Task: estimate the r2SCAN+D3(BJ) result for hexagonal YHBrI (P6_3mc) (uniaxial [0001] strain of -1%).
Answer: energy relative to the unstrained cell 0.230 meV/atom and uniaxial stress, positive in tension -0.312 GPa

Task: estimate the HSE result for CdHOBr (P63mc) (+4.5% biaxial strain in the (0001) plane).
Answer: theoretical band gap 2.93 eV

Q: What does r²SCAN give for trigonal CaMg2Sb2 (P-3m1) (uniaxial [11-20] strain of +1%)?
A: The mean transverse strain is -0.246 %.

Task: estimate the HSE result for orthorhombic Li2Al (Cmcm).
Answer: theoretical band gap 0.00 eV

Q: What does r²SCAN give for InAl4N5 (R3m)?
A: The energy of formation is -1.22 eV/atom.

Task: estimate the r²SCAN result for trigonal ZrGe2O6 (P-31m).
Answer: energy of formation -2.49 eV/atom

Q: What does GGA-PBEsol give for trigonal Ca2PI (P-3m1)?
A: The mean electron mass is 0.60 m_e.

Q: What does rSCAN give for trigonal Cu2Ga2Al (P-3m1)?
A: The density of states within about 0.2 eV of the Fermi level is 0.328 states/eV per atom.

Task: estimate the mBJ result for trigonal MgCd2Zn3S6 (P3m1).
Answer: hole mass (harmonic mean over directions) 0.810 m_e

Task: estimate the SCAN result for tetragonal Li2InAsS4 (I-42m).
Answer: theoretical smallest direct gap 1.228 eV

Q: What does r²SCAN give for orthorhombic Sn2Pb3Si3 (Cmm2) ((001) biaxial strain, ε = -0.5%)?
A: The volume is 30.8 Å³/atom.

Q: What does MACE-MPA-0 (machine-learned potential) give for monoclinic Ac4N2SeO2 (C2/m)?
A: The volume is 26.2 Å³/atom.

Q: What does TASK give for InGaAl3N5 (Imm2)?
A: The theoretical smallest direct gap is 3.106 eV.

Task: estimate the vdW-DF-C09 result for orthorhombic CaLaIrCu (Amm2).
Answer: density of states within about 0.2 eV of the Fermi level 0.560 states/eV per atom and mean Fermi velocity 4.139 10⁵ m/s

Task: estimate the GGA-PBEsol result for orthorhombic KNa2H2F (Amm2).
Answer: mean electronic relative permittivity 2.686 and long-wavelength refractive index (mean over directions) 1.639

Task: estimate the PET-OMAD-S (machine-learned potential) result for tetragonal ordered Hg0.8Zn0.2S (I-4m2) (remark: without LO-TO splitting).
Answer: top optical phonon 281 cm-1

Task: estimate the r²SCAN result for tetragonal CsF2 (I4/mmm).
Answer: density of states within about 0.2 eV of the Fermi level 0.595 states/eV per atom and mean Fermi velocity 3.922 10⁵ m/s

Q: What does r2SCAN+rVV10 give for FeSnF6 (R-3)?
A: The net moment is 0.50 μB/atom.

Q: What does rVV10 give for Ti2Li (I4/mmm)?
A: The energy of formation is 0.15 eV/atom.

Q: What does r²SCAN give for Cr3WSb8 (P422)?
A: The density is 8.322 g/cm³, the mean distance to the nearest neighbour is 2.875 Å, the lattice constant a is 6.622 Å, the lattice constant c is 5.978 Å, the mean distance from Cr to its 10 nearest neighbours is 2.946 Å and the mean distance from W to its 10 nearest neighbours is 2.882 Å.

Task: estimate the GGA-PBEsol result for monoclinic Ag2LaYSe4 (P2/m).
Answer: elastic Debye temperature 192.4 K

Q: What does rev-vdW-DF2 give for rhombohedral Sc2Bi3Sb3S12 (R3) (remark: doubtful: it includes the strain energy of another functional's geometry)?
A: The energy of mixing from ScBi3S6 and ScSb3S6 in the R-3 structure is 1.512 meV/atom.

Task: estimate the LDA+U result for tetragonal KNa2VO4 (I-42m) (at 5 GPa).
Answer: lowest optical phonon at the zone centre (negative if imaginary) 149.6 cm⁻¹

Task: estimate the GGA-PBEsol result for monoclinic Cu2Ga2STe3 (C2) ((001) biaxial strain, ε = +1%).
Answer: energy relative to the unstrained cell 1.450 meV/atom and mean in-plane stress, positive in tension 0.945 GPa

Task: estimate the GFN1-xTB (tight binding) result for GaAl3SbAs3 (R3m) (-2.4% uniaxial strain along [1-100]).
Answer: energy relative to the unstrained cell 1.120 meV/atom and uniaxial stress, positive in tension -1.300 GPa

Q: What does r²SCAN give for monoclinic ordered Al0.5In0.5F2 (C2/c)?
A: The theoretical band gap is 2.79 eV.

Task: estimate the r²SCAN result for triclinic Ga3Sb3Te4Se2 (P-1) (remark: without LO-TO splitting).
Answer: top optical phonon 142 cm-1

Q: What does HSE06+BSE give for tetragonal HfZr2TiO8 (P-42m)?
A: The binding energy of the lowest direct exciton is 0.617 eV, the energy of the lowest bright exciton is 4.591 eV and the refractive index at 589 nm with excitons is 2.339.

Task: estimate the r²SCAN result for tetragonal MnFe2Al3 (P4/mmm) (at 4 GPa).
Answer: net moment 0.58 μB/atom

Q: What does GGA-PBEsol give for Sn4S3Se (P4/mmm) (remark: without LO-TO splitting)?
A: The top optical phonon is 194 cm-1.

In experiments on unstrained FePt3 (Cu3Au type, Pm-3m), the ordered moment is 3.3 μB (for Fe, atomically ordered, neutron diffraction).
Q: What does GGA-PBEsol give for L12 FePt3 (uniaxial [110] strain of +3%) (remark: not the ground state)?
A: The density of states within about 0.2 eV of the Fermi level is 1.152 states/eV per atom, the mean Fermi velocity is 3.066 10⁵ m/s, the spin polarisation near the Fermi level is -41.07 %, the largest spin moment on one atom is 3.283 μB, the energy relative to the unstrained cell is 9.358 meV/atom and the uniaxial stress, positive in tension is 6.351 GPa.

Q: What does GGA-PBEsol give for δ-Al3Ni2 (uniaxial [11-20] strain of -3%)?
A: The volume is 13.3 Å³/atom.